At the r2SCAN meta-GGA level, sodium scandium titanium oxide (NaScTi2O6) (space group R3) (remark: doubtful) shows a mean electron mass of 1.64 electron masses. At the DFT (PBEsol) level, Rb4O8ICl3 (space group Imm2) (+1% uniaxial strain along [010]) (remark: doubtful) shows a mean electron mass of 0.83 electron masses. At the DFT-LDA level, potassium rubidium lithium telluride (KRb3Li4Te4) (space group I4mm) shows a mean electron mass of 0.23 electron masses. At the LMBJ level, caesium tellurate (Cs2TeO4) (space group I4/mmm) shows a mean electron mass of 0.90 electron masses. According to DFT (PBEsol), Ga3Al5P7As (space group R3m) (-0.75% biaxial strain in the (0001) plane) has a mean electron mass of 0.34 electron masses. At the r2SCAN+D3(BJ) level, GaAl2As3 (space group P3m1) (+3.6% biaxial strain in the (0001) plane, other dimensions held) shows a mean electron mass of 0.08 electron masses. At the SOGGA level, triclinic rubrene (C42H28) (space group P-1) (remark: doubtful) shows a mean electron mass of 5.49 electron masses. At the HSE06 hybrid DFT level, Mg2ScBiO6 (space group R3) shows a mean electron mass of 0.56 electron masses.